DFT results

With r2SCAN+rVV10, we obtain for R-3m Bi(0001) on R-3m RbLuO2(10-14) a shortest distance across of 3.14 Å and an interface dipole of 1.12 eV.
With r2SCAN+rVV10, we obtain for a C (110) (Fd-3m)/ZrO2 (110) (Fm-3m) stack, lattice match 4 a shortest distance across of 1.38 Å.
With r2SCAN+rVV10, we obtain for Fm-3m LaSb(100) on P42/nmc HgI2(001) a shortest distance across of 3.37 Å and an interface dipole of -0.979 eV.
With r2SCAN+rVV10, we obtain for a CaO (100) (Fm-3m)/SiO2 (001) (P4_12_12) stack a shortest distance across of 1.69 Å and an interface dipole of -3.95 eV.
Calculations on a Ta2Ni (110) (I4/mcm)/ZnSnF6 (01-12) (R-3) stack with r2SCAN+rVV10 yield a shortest distance across of 2.07 Å and an interface dipole of -2.10 eV.
Calculations on a Pd4Se (100) (P-42_1c)/InGaN2 (100) (Pmc2_1) [wurtzite (11-20)] stack with r2SCAN+rVV10 yield a shortest distance across of 2.08 Å and an interface dipole of 0.380 eV.
With r2SCAN+rVV10, we obtain for an Al (100) (Fm-3m)/BaSe (100) (Fm-3m) stack, lattice match 2 a shortest distance across of 2.89 Å and an interface dipole of 1.63 eV.
Calculations on a ZnAs (001) (Pbca)/SiO2 (10-10) (P3_221) stack with r2SCAN+rVV10 yield a shortest distance across of 1.86 Å.
Calculations on an YSi2 (001) (I4_1/amd)/BaGeO3 (001) (P2_12_12_1) stack, lattice match 2 with r2SCAN+rVV10 yield a shortest distance across of 1.93 Å and an interface dipole of 2.54 eV.
With r2SCAN+rVV10, we obtain for a Pt (111) (Fm-3m)/GaPO4 (10-10) (P3_121) stack, lattice match 3 a shortest distance across of 2.04 Å and an interface dipole of -1.53 eV.
Calculations on a CuSe2 (101) (Pnnm)/InGaAs2 (100) (P-4m2) [zincblende (110)] stack, lattice match 2 with r2SCAN+rVV10 yield a shortest distance across of 2.46 Å and an interface dipole of 0.556 eV.
With r2SCAN+rVV10, we obtain for a HfO2 (110) (Fm-3m)/Si (100) (Fd-3m) stack a shortest distance across of 1.70 Å and an interface dipole of -2.28 eV.
With r2SCAN+rVV10, we obtain for an Al (110) (Fm-3m)/Na2S (110) (Fm-3m) stack, lattice match 3 a shortest distance across of 2.40 Å and an interface dipole of 1.84 eV.
With r2SCAN+rVV10, we obtain for a PrHg (100) (Pm-3m)/Sr2Nb2O7 (010) (Cmc2_1) stack a shortest distance across of 2.26 Å and an interface dipole of -0.441 eV.
With r2SCAN+rVV10, we obtain for Fm-3m Co2MnGe(111) on R-3m Bi2Se3(0001) a shortest distance across of 2.45 Å and an interface dipole of -0.421 eV.
Calculations on an Au (100) (Fm-3m)/RbF (100) (Fm-3m) stack with r2SCAN+rVV10 yield a shortest distance across of 2.46 Å and an interface dipole of 1.44 eV.